Calculated properties

crystal  case  method  remark  result
the reaction MoCl4* + Si* → MoCl3* + SiCl* on Si-terminated Mo5Si3(110)  -  RPBE//rev-vdW-DF2  this method puts whole depositions too far uphill; a bond is so stretched that an adsorbate may be little more than its pieces  reaction energy with each species adsorbed separately -1.35 eV
BCl₃ adsorbed on low-cristobalite SiO₂(101) with a surface Si–H density of 4.9 nm⁻²  molecular adsorption, coverage 0.61 nm⁻²  rev-vdW-DF2//r²SCAN+rVV10  not checked against measurements  E_ads (negative for stable adsorption) -0.28 eV
thermal ALD of CuAl on Al/Cu-terminated η2-CuAl(001) (axes b < c < a) from Cu(P(CH3)3)Cp, then AlH3(N(CH3)3)  doses: 10 Pa for 2 s then 100 Pa for 10 s, with 5 s purges  a mean-field microkinetic model on r²SCAN+rVV10//rev-vdW-DF2 (worse than guessing on published processes)  this model missed its lab check; the precursor already loosens a ligand as it lands; the model has no sink for the precursor's carbon, so any that stays limits growth; the cycles deposit an excess of the co-reactant's metal, off the film's composition; the amount may depend on the film's assumed reach; the co-reactant alone keeps depositing its own metal  net Al growth per cycle at 400 °C 3.2e+06 atoms/nm²; net Cu growth per cycle at 400 °C 26 atoms/nm²
reaction Al(CH3)3* → Al(CH3)2* + CH3* on Al-terminated θ-CuAl2(001) precovered with 1.1 iPr-amd per nm²  1.83 nm² cell, iPr-amd: N,N'-diisopropylacetamidinate  rev-vdW-DF2  this method puts whole depositions too far uphill  reaction energy with each species adsorbed separately -0.13 eV
adsorbate-free Mo(110)  Cl atom (bonded to 3 Mo of the surface; one of 4 alike) of reacted WCl6 (split into Cl2W (on Mo) and 4 × Cl (on Mo)), surface coverage 0.89 nm⁻²  r²SCAN+rVV10  other products may be lower  distance from Cl to the nearest surface Mo atom 2.49 Å; length of the longest bond from chlorine to surface molybdenum 2.60 Å; z − z(top heavy atom of the adsorbate-free surface) 1.9 Å
amorphous In-Zn oxide (In:Zn = 2:1)  O atom (bonded to 3 In; to 3 In and 1 Zn without the defect; 1.87 Å from the defect) at an O vacancy (charge +2; the missing O was bonded to 3 In; nearest metals In at 2.1 Å, In at 2.5 Å, In at 2.8 Å, Zn at 3.0 Å and Zn at 3.3 Å)  r2SCAN  not checked against measurements; a learned potential made the glass; includes a lasting rearrangement of the glass; without the cell's charged background, about 0.2 eV higher per unit of positive charge; with the core hole its sign may differ  initial-state chemical shift of the O 1s binding energy from its mean in the defect-free film 0.33 eV; initial-state O 1s core-level binding energy shift relative to the same atom in the defect-free structure 0.33 eV
reaction TiF4* → TiF3* + F* on Al-terminated γ-TiAl(110) precovered with 8.8 H per nm²  surface cell area 1.37 nm²  rev-vdW-DF2  -  dTS(Ti-F), breaking bond 3.29 Å; imaginary frequency of the transition state (magnitude, rigid slab) 167 cm⁻¹; net Bader charge of the adsorbate at the transition state -2.30 e; ZPE(TS) − ZPE(reactant state) -0.04 eV
FE HfO₂(111) (Pca2_1) between (111)-oriented silver plates with no voltage across them  6-cation-layer monodomain film, abrupt interfaces, face-centered cubic silver strained to match, cubic fluorite as the polarization reference  RPBE on r²SCAN+rVV10 geometries  not checked against measurements; the electrode is strained by up to 7.0%; an electrode reconstructed  Ez in the film (+z along the out-of-plane polarization) -3.9 MV/cm